First-principles data

At the rev-vdW-DF2 level, CpH adsorbed on Al-terminated D023-ZrAl3(110) (remark: this method missed its lab check on binding energies) shows a harmonic Gibbs free energy of adsorption at 10 Pa and 200 °C of 0.13 eV, a harmonic Gibbs free energy of adsorption at 10 Pa and 300 °C of 0.39 eV and a harmonic Gibbs free energy of adsorption at 10 Pa and 400 °C of 0.66 eV.
According to rev-vdW-DF2, C2H2(ads) on NiAl(100) with Al termination (remark: this method missed its lab check on binding energies) has a harmonic Gibbs free energy of adsorption at 10 Pa and 200 °C of -1.87 eV, a harmonic Gibbs free energy of adsorption at 10 Pa and 300 °C of -1.61 eV and a harmonic Gibbs free energy of adsorption at 10 Pa and 400 °C of -1.35 eV.